Ca4Ag2Ga [R-3m, rhombohedral], (10-11)-oriented surface, 8.8 Å film; r²SCAN+rVV10; calculated band gap 0.00 eV
MnFeAl4 [P4/mmm, tetragonal]; HSE (remark: doubtful: the run may have ended in a false, metastable or unconverged electronic or spin state); density of states within about 0.2 eV of the Fermi level 0.060 states/eV per atom; spin polarisation near the Fermi level -99.63 %; largest spin moment on one atom 1.515 μB
AgBSe2 [P-1, triclinic], 2D slab, 2 layers; v2-sregTM; electron affinity 4.10 eV
WMo2Ru5 [Fmm2, orthorhombic]; HSE; density of states within about 0.4 eV of the Fermi level 0.605 states/eV per atom